r2SCAN-L predicts that cubic Pd₃Al (No. 221) has a DOS near EF (about ±0.2 eV) of 0.782 states/eV per atom and an average Fermi velocity of 3.525 10⁵ m/s.
HSE12s gives orthorhombic Mg₄Pd₃Cu (No. 69) a DOS near EF (about ±0.4 eV) of 0.289 states/eV per atom.
BEEF-vdW predicts that monoclinic Hf₄N₃ (No. 12) has a V/N of 13.3 Å^3/atom.
SevenNet-0 (machine-learned potential) predicts that FePt2Ge (Fm-3m) has a V/N of 15.3 Å^3/atom.
Experimentally, CaMnO3 (perovskite, Pnma) has an ordered moment of 2.7 μB (for Mn, 97% of Mn as Mn4+). PBEsol+SOC predicts that orthorhombic CaMnO₃ (No. 63) has a largest single-site spin moment (m_max) of 2.549 μB and a magnitude of the largest atomic orbital magnetic moment of 0.031 μB.
hybrid DFT (HSE06) gives monoclinic Cd₂ZnWO₆ (No. 14) a length of lattice vector a of 5.381 angstrom, a b of 5.510 angstrom, a c-axis lattice parameter of 9.482 angstrom, a ρ of 8.167 g cm⁻³, an average nearest-neighbour interatomic distance of 2.004 angstrom and a lattice parameter β (conventional cell) of 124.5 degrees.
In experiments on unstrained GaS (P63/mmc), the band gap is 2.4 eV (approximate). DFT (LDA) gives beta-GaS (No. 194) (+1.5% uniaxial strain along [11-20]) a theoretical electronic band gap of 1.41 eV.
HSE06+D3 gives rhombohedral COS (No. 160) (at 2 GPa) a theoretical electronic band gap of 5.77 eV.
hybrid DFT (HSE06) predicts that CsNa2As (R3m) has a theoretical direct gap Eg,dir of 0.526 eV.
hybrid DFT (HSE06) gives RbNbO3 (R3m) (on the lattice of KNbO3) an average nearest-neighbour interatomic distance of 2.053 angstrom and a ⟨d⟩ from the Rb site to its 12 NNs of 2.842 angstrom.
HSE12s predicts that BaSrCaRuO6 (F-43m) (remark: not the ground state) has a theoretical electronic band gap of 0.00 eV.
vdW-DF-C09 predicts that tetragonal Nb₅Te₂ (No. 139) has a DOS near EF (about ±0.2 eV) of 0.905 states/eV per atom.
CHGNet 0.3.0 (machine-learned potential) gives trigonal CaV₂O₆ (No. 162) a V/N of 12.2 Å^3/atom.
rigid-ion Morse (force field) gives rhombohedral NiFe₂TiO₆ (No. 146) a bulk modulus of 211 GPa.
v2-sregTM gives orthorhombic GaAlSbAs (No. 25) a strong-absorption edge at α = 10 × 10⁴ cm⁻¹ of 1.888 eV, a R(589 nm) of 38.58 %, a RI at 589 nm of 4.131, an extinction coefficient at 589 nm of 0.759, a RI at 193 nm of 0.915 and an extinction coefficient at 193 nm of 2.453.
rVV10 predicts that triclinic C₉H₇N₃OS (No. 2) has an E_form of -0.16 eV/atom.
DFT (r2SCAN) predicts that trigonal Zr₆N (No. 162) (-0.5% uniaxial strain along [11-20]) has an average strain perpendicular to the loading direction of 0.137 %.
hybrid DFT (HSE06) predicts that tetragonal Y₂HfN₂S₂ (No. 139) (remark: doubtful: it includes the strain energy of another functional's geometry) has an E_form of -1.95 eV/atom.
PET-MAD-S 1.6 (machine-learned potential) gives orthorhombic NaBBr₄ (No. 63) a V/N of 30.9 Å^3/atom.
Experimentally, CaWO4 (I41/a) has a formation enthalpy of -1640.2 kJ/mol (tetragonal, 298 K). DFT (r2SCAN) predicts that tetragonal CaWO₄ (No. 88) has an E_form of -2.87 eV/atom.
SOGGA11 gives beta′-MoO₃ (remark: doubtful) a directionally averaged hole effective mass (harmonic mean) of 2.702 mₑ.
hybrid DFT (HSE06) predicts that orthorhombic TaVGe (No. 74) has an E_form of -0.37 eV/atom.
rVV10 predicts that monoclinic C₁₀H₈N₂S₂ (No. 14) has an E_form of -0.08 eV/atom.
DFT (PBEsol) predicts that tetragonal TiMoCo₃Pt₃ (No. 115) (on the lattice of TiMoCo3Al3) has a DOS near EF (about ±0.2 eV) of 0.955 states/eV per atom, a DOS spin polarization near EF of -42.01 % and a largest single-site spin moment (m_max) of 1.119 μB.